First-principles data

When a tungsten adatom on tantalum (110) (unreacted on the surface) is calculated with RPBE (remark: the same calculation in r2SCAN+rVV10 missed its lab check), the binding energy against the free atom (positive if bound) is 6.09 eV.
When a single Sb adatom on clean AlN(101̄0) (unreacted on the surface) is calculated with rev-vdW-DF2 (remark: the same calculation in r2SCAN+rVV10 missed its lab check), the binding energy against the free atom (positive if bound) is 2.38 eV.
We ran HSE06+D3(BJ)//r2SCAN+rVV10 on a single W adatom on Si(100)-(2×1), with one NH2 and one H on each dimer, and every NH2 on the same side of the row (incl. any reaction with the surface) (remark: the same calculation in r2SCAN+rVV10 missed its lab check; an atom lies within the surface; it reacts with the surface, and a lower structure may well be missing) and found that its binding energy against the free atom (positive if bound) is 4.40 eV.
We ran GGA-PBEsol on a single Ru adatom on a free monolayer of MoS2, with one top S in 16 missing (unreacted with the surface) (remark: the same calculation in r2SCAN+rVV10 missed its lab check) and found that its binding energy against the free atom (positive if bound) is 5.43 eV.
When a titanium adatom on aluminum (111) (unreacted on the surface) is calculated with GGA-PBEsol (remark: the same calculation in r2SCAN+rVV10 missed its lab check), the binding energy against the free atom (positive if bound) is 3.71 eV.
We ran RPBE on a single Au adatom on Cu(100) (unreacted with the surface) (remark: the same calculation in r2SCAN+rVV10 missed its lab check) and found that its binding energy against the free atom (positive if bound) is 2.66 eV.
We ran RPBE on a tantalum adatom on cobalt (0001) (unreacted on the surface) (remark: the same calculation in r2SCAN+rVV10 missed its lab check) and found that its binding energy against the free atom (positive if bound) is 6.01 eV.
When a single Cu adatom on TiN(111), with a full layer of O in the places of the next N, and H on one O in three (unreacted on the surface) is calculated with r2SCAN+rVV10 (remark: this method missed its lab check; the intact adatom is only metastable; an idealized termination), the binding energy against the free atom (positive if bound) is 1.22 eV.
We ran r2SCAN+rVV10 on a tin adatom on molybdenum (110) (unreacted on the surface) (remark: this method missed its lab check) and found that its binding energy against the free atom (positive if bound) is 4.65 eV.
When a single Al adatom on clean ZrN(100) (unreacted on the surface) is calculated with r2SCAN+rVV10 (remark: this method missed its lab check), the binding energy against the free atom (positive if bound) is 3.57 eV.
We ran HSE06+D3(BJ)//r2SCAN+rVV10 on a single Ni adatom on hydroxylated α-Al2O3(0001), with 15.3 bridging OH per nm² (unreacted with the surface) (remark: the same calculation in r2SCAN+rVV10 missed its lab check) and found that its binding energy against the free atom (positive if bound) is 1.02 eV.
We ran RPBE on a single W adatom on bare β-Mo2N(001) (unreacted with the surface) (remark: the same calculation in r2SCAN+rVV10 missed its lab check; rests on an intact structure that is metastable against reacting with the surface) and found that its binding energy against the free atom (positive if bound) is 4.71 eV.
When a single Ni atom adsorbed on the bare (001) surface of W₂N in the tetragonal β-Mo₂N structure (unreacted on the surface) is calculated with GGA-PBEsol (remark: the same calculation in r2SCAN+rVV10 missed its lab check; rests on an intact structure that is metastable against reacting with the surface; the surface is metastable, as it has a lower form), the binding energy against the free atom (positive if bound) is 5.24 eV.
We ran rev-vdW-DF2 on a single Ru adatom on clean GaN(101̄0) (unreacted on the surface) (remark: the same calculation in r2SCAN+rVV10 missed its lab check) and found that its binding energy against the free atom (positive if bound) is 3.31 eV.
We ran r2SCAN+rVV10 on a single Al adatom on monolayer WS2 (unreacted with the surface) (remark: this method missed its lab check) and found that its binding energy against the free atom (positive if bound) is 1.10 eV.
When a single Ir adatom on bare bixbyite In2O3(111) (including any reaction with the surface) is calculated with HSE06+D3(BJ)//r2SCAN+rVV10 (remark: the same calculation in r2SCAN+rVV10 missed its lab check; it reacts with the surface, and a lower structure may well be missing), the binding energy against the free atom (positive if bound) is 4.07 eV.
We ran HSE06+D3(BJ)//r2SCAN+rVV10 on a single Co adatom on Si0.5Ge0.5(100)-(2×1), with one H on each dimer atom (incl. any reaction with the surface) (remark: the same calculation in r2SCAN+rVV10 missed its lab check; an atom lies within the surface; it reacts with the surface, and a lower structure may well be missing) and found that its binding energy against the free atom (positive if bound) is 2.30 eV.
We ran GGA-PBEsol on a single Rh adatom on β-Si3N4(10-10) with 4.5 NH2 and 4.5 NH per nm² (unreacted with the surface) (remark: the same calculation in r2SCAN+rVV10 missed its lab check; an atom lies within the surface) and found that its binding energy against the free atom (positive if bound) is 2.96 eV.
When a single Cu adatom on hydroxylated monoclinic HfO2(-111), with 2.3 terminal OH and 2.3 bridging OH per nm² (unreacted on the surface) is calculated with rev-vdW-DF2 (remark: the same calculation in r2SCAN+rVV10 missed its lab check), the binding energy against the free atom (positive if bound) is 1.07 eV.
When an indium adatom on ruthenium (0001) (unreacted on the surface) is calculated with RPBE (remark: the same calculation in r2SCAN+rVV10 missed its lab check), the binding energy against the free atom (positive if bound) is 2.70 eV.
We ran rev-vdW-DF2 on a single W adatom on clean GaAs(110) (incl. any reaction with the surface) (remark: the same calculation in r2SCAN+rVV10 missed its lab check; it reacts with the surface, and a lower structure may well be missing) and found that its binding energy against the free atom (positive if bound) is 4.66 eV.
We ran r2SCAN+rVV10 on a single Ru adatom on monolayer h-BN (unreacted on the surface) (remark: this method missed its lab check) and found that its binding energy against the free atom (positive if bound) is 0.89 eV.
When a single Zn adatom on monolayer WSe2 (unreacted with the surface) is calculated with rev-vdW-DF2 (remark: the same calculation in r2SCAN+rVV10 missed its lab check), the binding energy against the free atom (positive if bound) is 0.15 eV.
We ran HSE06+D3(BJ)//r2SCAN+rVV10 on a single ruthenium adatom supported on monolayer HfS₂ in the 1T phase (unreacted on the surface) (remark: the same calculation in r2SCAN+rVV10 missed its lab check) and found that its binding energy against the free atom (positive if bound) is 4.25 eV.